4H-SiC (P63mc, No. 186), Si-on-C antisite defect adjacent to O at an interstitial site (Si_C–O_i), 4H polytype, charge +1, spin 1/2, on the quasi-cubic site of C, about C1 symmetry by DD-PBE0 on HSE06 geometries (remark: this charge is never the stable one) => combined contribution of all carbon atoms to the net spin magnetisation 0.28 electrons, combined contribution of all oxygen atoms to the net spin magnetisation 0.08 electrons, combined contribution of all silicon atoms to the net spin magnetisation 0.65 electrons